According to optB86b-vdW, bilayer MgBr2 (antiparallel, midway between AbC AcB and AbC BaC) (sites labeled bottom to top, uppercase for anions and lowercase for cations) (remark: not checked against measurements; sensitive to the choice of valence shells) has an energy relative to AbC AcB stacking of 11.17 meV per unit cell and an interlayer spacing between the facing atomic planes of 3.362 Å.